Computed values

| formula | system | theory | length of the Zr–Cl bond formed in the reaction, in the product geometry [Å] |
|---|---|---|---|
| clean ZrN(100) | etch step *Zr + *NH2 + HCl(g) → *Zr-Cl + NH3(g) (HCl turning NH2 into NH3; once the site has reacted with 2 HCl), cell area 1.36 nm² | r2SCAN+rVV10 | 2.91 |